First-principles data

DFT-r2SCAN gives a Zn atom (neighbours O at 1.87, 1.95 and 2.00 Å; nearest metal In at 3.02 Å; 2.02 Å from the defect) at an O vacancy (charge +1; the missing O was bonded to 2 In, 1 Ga and 1 Zn; nearest metals Ga at 1.7 Å, Zn at 2.0 Å, In at 2.5 Å, In at 2.9 Å and Ga at 3.2 Å) in InGaZnO₄ (amorphous, low density, 5.53 g/cm³) (remark: a learned potential made the glass; this form is never the stable one in HSE06) a local s spin magnetization inside the PAW sphere of 0.019 electrons, a p-orbital spin population in the atom's PAW sphere of 0.025 electrons and a d spin density integrated over the atom's PAW sphere of 0.012 electrons.

r2SCAN+rVV10 gives the reaction C2H3O2* + NH3 → AcOH + NH2* at a full inhibitor layer of acetic acid (bound by AcOH + OH* → C2H3O2* + H2O; 0.7 per nm²) on methylated a-SiO₂ representing SiOCH, with surface densities of 2.8 nm⁻² for Si-CH₃ and 1.4 nm⁻² for OH (1.45 nm² cell) (remark: one patch of a glass that a learned potential made; the slab may have a lower form) a d(N–Si) of the new bond in the product of 1.68 Å.